## AgTlSTe (space group I212121)
DFT-r2SCAN results
formation energy: -0.18 eV per atom

## Mo6CoCu (space group Pm-3)
DFT-PBEsol results
formation energy: 0.09 eV per atom